[HSE06] CsTiGeI6 (C2): magnitude of the largest Ti magnetic moment within atomic spheres = 0.93 μ_B
[HSE06] Ba4FeTa10O30 (Imm2): magnitude of the largest Fe magnetic moment within atomic spheres = 3.53 μ_B